DFT results

Task: estimate the PBEsol result for Si: the Si(001) surface with 2 N and 2 H added, structure 2206ae.
Answer: E_rel (start = 0) -0.38 eV